{"formula": "monoclinic La₂Pd₄P₃", "sg": "C2, monoclinic", "case": "V_P[0] defect (6-fold site), 36-atom host supercell, chemical potentials taken from the elemental phases", "xc": "PBEsol", "formation energy [eV]": 3.1}
{"formula": "NiCu5", "sg": "Amm2", "case": "neutral Cu-on-Ni antisite, 36-atom cell, Ni-rich", "xc": "r²SCAN+rVV10", "formation energy [eV]": -0.2}
{"formula": "cubic Sr₃Nb₄O₁₂", "sg": "Im-3, cubic", "case": "V_Nb[0] defect, 38-atom host supercell, chemical potentials taken from the elemental phases", "xc": "optB88-vdW", "remark": "doubtful: it includes the strain energy of another functional's geometry", "formation energy [eV]": 7.6}
{"formula": "monoclinic CsKNiC₄N₄", "sg": "C2/c, monoclinic", "case": "V_N[0] defect (site 1 of 2), 44-atom host supercell, chemical potentials taken from the elemental phases", "xc": "SevenNet-l3i5+D3(BJ) (machine-learned potential)", "formation energy [eV]": 4.1}
{"formula": "In6GaNAs6", "sg": "P1", "case": "neutral As-on-In antisite (site 3 of 6), 42-atom cell, from the pure elements", "xc": "LDA", "remark": "doubtful: it includes the strain energy of another functional's geometry", "formation energy [eV]": 1.6}
{"formula": "tetragonal Pt₅AlSn", "sg": "P4/mmm, tetragonal", "case": "Sn_Pt[0] defect (11-fold site), 28-atom host supercell, chemical potentials taken from the elemental phases", "xc": "LDA", "remark": "doubtful: it includes the strain energy of another functional's geometry", "formation energy [eV]": -0.4}
{"formula": "monoclinic Pt₃Cu₂Al₁₀", "sg": "C2/m, monoclinic", "case": "V_Al[0] defect (site 2 of 5), 45-atom host supercell, chemical potentials taken from the elemental phases", "xc": "r²SCAN+SOC", "remark": "doubtful: it includes the strain energy of another functional's geometry", "formation energy [eV]": 2.4}
{"formula": "rhombohedral RaB₂SnO₆", "sg": "R-3, rhombohedral", "case": "Bᵢ[0] defect, 40-atom host supercell, chemical potentials taken from the elemental phases", "xc": "PBEsol", "remark": "doubtful: the cell's symmetry or starting geometry may have kept it from a lower structure", "formation energy [eV]": 6.9}
{"formula": "Cd4STe3", "sg": "P-4m2", "case": "neutral Cd vacancy (next to 2 S and 2 Te), 32-atom cell, from the pure elements", "xc": "HSE06", "remark": "doubtful: it includes the strain energy of another functional's geometry", "formation energy [eV]": 3.8}
{"formula": "Ge2Sb4STe7", "sg": "Cm", "case": "neutral Te vacancy (site 3 of 7), 42-atom cell, from the pure elements", "xc": "PET-MAD-S 1.6 (machine-learned potential)", "remark": "doubtful: it includes the strain energy of another functional's geometry", "formation energy [eV]": 1.1}
{"formula": "monoclinic Ga₅Al₃P₈", "sg": "Cm, monoclinic", "case": "V_Ga[0] defect (site 1 of 5), 32-atom host supercell, chemical potentials taken from the elemental phases", "xc": "PET-OMat-S (machine-learned potential)", "formation energy [eV]": 4.3}
{"formula": "Ti2TaNbC4", "sg": "Pmmm", "case": "neutral Ta-on-Ti antisite, 32-atom cell, from the pure elements", "xc": "OFR2", "remark": "doubtful: it includes the strain energy of another functional's geometry", "formation energy [eV]": 0.7}
{"formula": "trigonal Hf₂TaS₃Se₃", "sg": "P3m1, trigonal", "case": "S_Hf[0] defect (site 1 of 2), 36-atom host supercell, chemical potentials taken from the elemental phases", "xc": "HSE06+D3(BJ)", "remark": "doubtful: it includes the strain energy of another functional's geometry", "formation energy [eV]": 6.3}
{"formula": "orthorhombic TiSi₃O₈", "sg": "Pmmm, orthorhombic", "case": "V_O[0] defect (site 2 of 4), 36-atom host supercell, chemical potentials taken from the elemental phases", "xc": "MS-B86bl", "remark": "doubtful: it includes the strain energy of another functional's geometry", "formation energy [eV]": 5.8}
{"formula": "monoclinic Sr₄P₂ClBr", "sg": "P2/m, monoclinic", "case": "V_P[0] defect (site 1 of 2), 32-atom host supercell, chemical potentials taken from the elemental phases", "xc": "PBEsol", "formation energy [eV]": 3.5}
{"formula": "tetragonal SrLaTi₂O₆", "sg": "I-42m, tetragonal", "case": "V_O[0] defect (4-fold site), 40-atom host supercell, chemical potentials taken from the elemental phases", "xc": "HSE06", "remark": "doubtful: it includes the strain energy of another functional's geometry", "formation energy [eV]": 6.2}
{"formula": "tetragonal In₅GaS₈", "sg": "I-4, tetragonal", "case": "Inᵢ[0] defect, 28-atom host supercell, chemical potentials taken from the elemental phases", "xc": "PET-MAD-S 1.6 (machine-learned potential)", "formation energy [eV]": 1.4}
{"formula": "rhombohedral NaSr₃Be₃B₃O₉F₄", "sg": "R3m, rhombohedral", "case": "V_B[0] defect, 46-atom host supercell, chemical potentials taken from the elemental phases", "xc": "r2SCAN", "remark": "doubtful: the run may have ended in a false, metastable or unconverged electronic or spin state", "formation energy [eV]": 11.1}
{"formula": "orthorhombic Ru₆GeSi₅", "sg": "Pmmm, orthorhombic", "case": "V_Ru[0] defect (14-fold site), 24-atom host supercell, chemical potentials taken from the elemental phases", "xc": "r2SCAN", "formation energy [eV]": 2.2}
{"formula": "Sc2RhIn8", "sg": "P4/mmm", "case": "neutral In interstitial, 33-atom cell, from the pure elements", "xc": "PBEsol", "formation energy [eV]": 2.0}
{"formula": "monoclinic Cd₈S₃Se₃Te₂", "sg": "Pm, monoclinic", "case": "V_Se[0] defect (site 1 of 2), 32-atom host supercell, chemical potentials taken from the elemental phases", "xc": "r2SCAN", "formation energy [eV]": 3.1}
{"formula": "rhombohedral InGa₅Sb₆", "sg": "R3, rhombohedral", "case": "In_Ga[0] defect (site 2 of 3), 24-atom host supercell, chemical potentials taken from the elemental phases", "xc": "r2SCAN", "formation energy [eV]": 0.1}
{"formula": "monoclinic Sn₃Ge₇Si₂", "sg": "Cm, monoclinic", "case": "V_Ge[0] defect (site 5 of 7), 36-atom host supercell, chemical potentials taken from the elemental phases", "xc": "MS0", "remark": "doubtful: it includes the strain energy of another functional's geometry", "formation energy [eV]": 2.4}
{"formula": "InGaAl3P5", "sg": "P1", "case": "neutral Al vacancy (site 2 of 3), 40-atom cell, from the pure elements", "xc": "HSE06", "remark": "doubtful: it includes the strain energy of another functional's geometry", "formation energy [eV]": 5.7}